First-principles data

formula, symmetry, theory, width of the energy range where the principal components of Re ε differ in sign [eV], mean imaginary dielectric constant ε₂ due to interband transitions at wavelengths of 800 to 2500 nm
Sc3Mg2Pd3, P63/mcm, r2SCAN, 0.00, 50
AgTe2Se, #107, r2SCAN+rVV10, 0.96, 35
Ag3Sn4, #12, r2SCAN, 0.00, 65
Y2IrAu, #123, r2SCAN, 0.00, 16
Sr2Ir4Ga3Sn, P-4m2, r2SCAN, 0.00, 29
ZrCoAl4, Pmma, r2SCAN, 0.00, 35
In5Ga4Sn2, #12, r2SCAN, 0.00, 92
Ca2Rh3ZnAs4, #115, r2SCAN, 0.00, 30
CaPt2GaGe, P4/nmm, r2SCAN, 0.00, 37
Ca2Y2Pd3, #166, r2SCAN, 0.00, 37
MgNiZn11, #12, r2SCAN, 0.00, 66
manganese distannide (MnSn2), #140, r2SCAN, 0.00, 67